- Y2GeSiO7 (Cm): MACE-MPA-0+D3(BJ) (machine-learned potential) energy of formation -3.14 eV per atom
- O₆PbSrZr₂ (Pmm2): DFT-PBE energy of formation -2.85 eV per atom
- AgSn₄ (P6̄m2): DFT-PBE (remark: doubtful: it includes the strain energy of another functional's geometry) energy of formation 0.08 eV per atom
- CGeSn₂ (I2₁2₁2₁): PET-OMat-S (machine-learned potential) energy of formation 0.57 eV per atom
- In₃N₈V₃ (P6̄): DFT-PBEsol (remark: doubtful: it includes the strain energy of another functional's geometry) energy of formation -0.47 eV per atom
- Mg2Cd3O5 (I-4m2): MACE-MPA-0 (machine-learned potential) energy of formation -1.76 eV per atom
- MgNbPBr (Pmm2): DFT-PBEsol energy of formation -0.14 eV per atom
- AlAu (Cmmm): DFT (r2SCAN) energy of formation -0.26 eV per atom [experiment: AlAu (phase not stated): formation enthalpy -18.5 kcal/mol (298 K)]